Sc4Rh2NiGa (space group R-3m, No. 166) was studied in PBEsol, where its minimum optical phonon frequency ω_min at the Γ point (imaginary modes negative) equals 87.70 1/cm. VAu8 (space group I4/mmm) was studied in PBEsol (remark: not the ground state), where its minimum optical phonon frequency ω_min at the Γ point (imaginary modes negative) equals 58.51 1/cm. Ni2AuCu (space group P4mm, No. 99) was studied in PBEsol, where its minimum optical phonon frequency ω_min at the Γ point (imaginary modes negative) equals 99.80 1/cm. Within PBEsol, PtPdNi2 (space group R3m, No. 160) is found to have a minimum optical phonon frequency ω_min at the Γ point (imaginary modes negative) of 67.89 1/cm. Within MACE-MPA-0 (machine-learned potential), KNi2Sb2P2 (space group Immm, No. 71) is found to have a minimum optical phonon frequency ω_min at the Γ point (imaginary modes negative) of 53.16 1/cm. Within PBEsol, SrW2O6 (space group C2/m, No. 12) is found to have a minimum optical phonon frequency ω_min at the Γ point (imaginary modes negative) of 110.8 1/cm. Au7Ag5 (space group C2/m) was studied in PET-OMAD-S (machine-learned potential), where its minimum optical phonon frequency ω_min at the Γ point (imaginary modes negative) equals 46.18 1/cm. InGaSSe (space group P2/m) was studied in r2SCAN (remark: doubtful: it relaxed to a cell whose proportions differ from the given one's by over 8%), where its minimum optical phonon frequency ω_min at the Γ point (imaginary modes negative) equals 44.15 1/cm. Within PBEsol, Zn2InSb2 (space group P-3m1, No. 164) is found to have a minimum optical phonon frequency ω_min at the Γ point (imaginary modes negative) of 38.40 1/cm. ZrTiPt2Si2 (space group R3m, No. 160) was studied in PBEsol, where its minimum optical phonon frequency ω_min at the Γ point (imaginary modes negative) equals 87.46 1/cm. Within EAM (force field), Co3Pd3Ni (space group R3m, No. 160) is found to have a minimum optical phonon frequency ω_min at the Γ point (imaginary modes negative) of 45.47 1/cm. Within SevenNet-l3i5 (machine-learned potential), SrGaP (space group Pnma, No. 62) is found to have a minimum optical phonon frequency ω_min at the Γ point (imaginary modes negative) of 59.63 1/cm. Within SevenNet-l3i5+D3(BJ) (machine-learned potential), SnPt2O6 (space group C2/m, No. 12) is found to have a minimum optical phonon frequency ω_min at the Γ point (imaginary modes negative) of 63.70 1/cm. TiNbMoAl (space group P4mm, No. 99) was studied in PBEsol, where its minimum optical phonon frequency ω_min at the Γ point (imaginary modes negative) equals 156.8 1/cm. Within MACE-MPA-0 (machine-learned potential), Ba3Pd4Zn4 (space group I-43m, No. 217) is found to have a minimum optical phonon frequency ω_min at the Γ point (imaginary modes negative) of 42.33 1/cm. Within MACE-MPA-0 (machine-learned potential), MgPd2Ag6 (space group C2/m, No. 12) is found to have a minimum optical phonon frequency ω_min at the Γ point (imaginary modes negative) of 82.78 1/cm. CrIrGa2 (space group Fm-3m) was studied in PET-OMat-S (machine-learned potential), where its minimum optical phonon frequency ω_min at the Γ point (imaginary modes negative) equals 124.3 1/cm. Within PBEsol, Y5Bi4Se (space group I4/m, No. 87) is found to have a minimum optical phonon frequency ω_min at the Γ point (imaginary modes negative) of 46.43 1/cm. Mn3Ga2Al2 (space group C2/m, No. 12) was studied in SevenNet-l3i5 (machine-learned potential), where its minimum optical phonon frequency ω_min at the Γ point (imaginary modes negative) equals 117.8 1/cm. Within PBEsol, ScPd3Au3 (space group R-3, No. 148) is found to have a minimum optical phonon frequency ω_min at the Γ point (imaginary modes negative) of 68.21 1/cm. Within PET-OMAD-S (machine-learned potential), WRh3 (space group Pm-3m) is found to have a minimum optical phonon frequency ω_min at the Γ point (imaginary modes negative) of 109.7 1/cm. Within MACE-MPA-0 (machine-learned potential), MgSeO4 (space group I-4) is found to have a minimum optical phonon frequency ω_min at the Γ point (imaginary modes negative) of 84.91 1/cm. Within MACE-MPA-0 (machine-learned potential), MgY2Au (space group P4/mmm, No. 123) is found to have a minimum optical phonon frequency ω_min at the Γ point (imaginary modes negative) of 70.70 1/cm. Within PET-OMat-S (machine-learned potential), TaNb4Mn5 (space group P4/mmm, No. 123) is found to have a minimum optical phonon frequency ω_min at the Γ point (imaginary modes negative) of 55.00 1/cm. Mg5AgIn4 (space group P4/mmm, No. 123) was studied in PET-OMat-S (machine-learned potential), where its minimum optical phonon frequency ω_min at the Γ point (imaginary modes negative) equals 25.76 1/cm. Within PBEsol, Co3Cu4 (space group I4mm, No. 107) is found to have a minimum optical phonon frequency ω_min at the Γ point (imaginary modes negative) of 86.26 1/cm. Within MACE-MPA-0 (machine-learned potential), MgIn2P2 (space group P63/mmc) is found to have a minimum optical phonon frequency ω_min at the Γ point (imaginary modes negative) of 36.25 1/cm. Sr2CoCuP2 (space group P-6m2) was studied in PBEsol, where its minimum optical phonon frequency ω_min at the Γ point (imaginary modes negative) equals 92.97 1/cm. Ta4SnC2As (space group P-6m2) was studied in PBEsol, where its minimum optical phonon frequency ω_min at the Γ point (imaginary modes negative) equals 70.67 1/cm. KHg2AlS4 (space group I222, No. 23) was studied in PET-OMAD-S (machine-learned potential), where its minimum optical phonon frequency ω_min at the Γ point (imaginary modes negative) equals 37.27 1/cm. Within PBEsol, Ti3TaMo8 (space group Immm, No. 71) is found to have a minimum optical phonon frequency ω_min at the Γ point (imaginary modes negative) of 132.2 1/cm. Within rVV10, Cd2SnBr6 (space group C2/m) is found to have a minimum optical phonon frequency ω_min at the Γ point (imaginary modes negative) of 24.98 1/cm.